Compound & Space group & System & Method & Remark & Result \\
\hline
scandium nickel phosphide ScNiP & F-43m, No. 216 & - & DFT (r2SCAN) & - & hole effective mass (harmonic mean over directions) 0.294 m_0 \\
TaSbO5 & I4mm, No. 107 & at 2.5 GPa & DFT (PBE) & doubtful & hole effective mass (harmonic mean over directions) 1.535 m_0 \\
Sc2GaN3 & P-3m1 & +2.4% biaxial strain in the (0001) plane & LAK & - & hole effective mass (harmonic mean over directions) 0.651 m_0; strain energy 19.41 meV/atom; avg. in-plane stress (+ = tension) 11.54 GPa \\
Ga3AlB2N6 & Cm, No. 8 & - & r2SCAN+D3(BJ) & doubtful & hole effective mass (harmonic mean over directions) 0.740 m_0 \\
tungsten molybdenum sulfide WMo3S8 & - & 2D slab & DFT (PBEsol) & - & hole effective mass (harmonic mean over directions) 0.527 m_0 \\
PbSiCl6 & C2, No. 5 & +2.4% uniaxial strain along [100], other dimensions held & PBE+D3(BJ) & - & hole effective mass (harmonic mean over directions) 2.442 m_0; strain energy 0.950 meV/atom; uniaxial tensile stress (negative in compression) 0.622 GPa \\
lead tin iodide Pb2SnI6 & P3m1, No. 156 & +1.5% biaxial strain in the (0001) plane & MS2 & doubtful & hole effective mass (harmonic mean over directions) 1.356 m_0 \\
In2Ga3Al3N8 & Pm & -1% biaxial strain in the (001) plane & DFT (PBEsol) & - & hole effective mass (harmonic mean over directions) 0.598 m_0; strain energy 2.882 meV/atom; avg. in-plane stress (+ = tension) -3.754 GPa \\
barium titanium tin oxide Ba2TiSnO6 & Fm-3m, No. 225 & - & WC & doubtful & hole effective mass (harmonic mean over directions) 1.105 m_0 \\
SiGe3O8 & Immm, No. 71 & - & MS2 & - & hole effective mass (harmonic mean over directions) 1.294 m_0 \\
Ge2STe & Cm & - & DFT (PBEsol) & doubtful: the gap is so narrow that the bands may be inverted & hole effective mass (harmonic mean over directions) 0.077 m_0 \\
Cu2InGaO4 & C2/m & +1% uniaxial strain along [001] & DFT (LDA) & doubtful & hole effective mass (harmonic mean over directions) 2.382 m_0 \\
Al4PAs3 & Pmm2, No. 25 & +3% biaxial strain in the (001) plane & PBEsol+D3(BJ) & - & hole effective mass (harmonic mean over directions) 0.248 m_0; strain energy 12.83 meV/atom; avg. in-plane stress (+ = tension) 3.075 GPa \\
PbSi5N8 & Pm, No. 6 & - & DFT (PBEsol) & doubtful & hole effective mass (harmonic mean over directions) 2.055 m_0 \\
anti-Ruddlesden–Popper Ca4As2O & - & +2% uniaxial strain along [001], other dimensions held & DFT (PBE) & - & hole effective mass (harmonic mean over directions) 0.316 m_0 \\
GaAl2PAs2 & Cm & -2.25% biaxial strain in the (001) plane, other dimensions held & DFT (PBEsol) & - & hole effective mass (harmonic mean over directions) 0.238 m_0; strain energy 13.47 meV/atom; avg. in-plane stress (+ = tension) -4.436 GPa \\
cesium indium bismuth fluoride Cs2InBiF6 & Fm-3m, No. 225 & - & SCAN & - & hole effective mass (harmonic mean over directions) 0.278 m_0 \\
Pb4Nb2O9 & P-3m1 & at 2 GPa & SCAN & - & hole effective mass (harmonic mean over directions) 1.588 m_0 \\
GeSi2N4 & Pm, No. 6 & +3% biaxial strain in the (001) plane, other dimensions held & DFT (PBEsol) & - & hole effective mass (harmonic mean over directions) 1.105 m_0; strain energy 30.47 meV/atom; avg. in-plane stress (+ = tension) 14.07 GPa \\
magnesium hafnium titanium oxide MgHfTiO5 & Amm2, No. 38 & - & DFT (PBEsol) & - & hole effective mass (harmonic mean over directions) 2.971 m_0; Voigt–Reuss–Hill shear modulus 67.62 GPa; isotropic Young's modulus in the Voigt–Reuss–Hill (VRH) scheme 177.9 GPa; VRH Poisson's ratio 0.316; polycrystalline longitudinal elastic wave velocity vl 6.696 km/s \\
Mo2SeS3 & - & 2D slab, +2.4% uniaxial strain along a shortest lattice vector & DFT (LDA) & doubtful & hole effective mass (harmonic mean over directions) 3.680 m_0 \\
tin magnesium oxide SnMgO2 & P4mm, No. 99 & - & DFT (r2SCAN) & doubtful & hole effective mass (harmonic mean over directions) 1.656 m_0 \\
Cd6Se5Te & R3, No. 146 & +3% uniaxial strain along [0001] & r2SCAN+D3(BJ) & - & hole effective mass (harmonic mean over directions) 0.261 m_0 \\
B2NP & Pmm2, No. 25 & - & PBE+D3(BJ) & - & hole effective mass (harmonic mean over directions) 0.538 m_0 \\